Computed values

1. Si-doped wurtzite AlN with Si on 12.5% of cation sites and charge-compensating vacancies on 4.17% of cation sites, zero stress, one Al40Si6N48 special quasirandom structure (SQS): r2SCAN+rVV10 clamped static relative permittivity perpendicular to the c axis 7.95, static dielectric constant along c at fixed strain 9.47
2. gas-phase bond cleavage in SiF(SH)⁻ yielding Si(SH) + F⁻: ωB97M-V//ωB97X-D3(BJ) (remark: not checked against measurements) 0 K dissociation energy 3.36 eV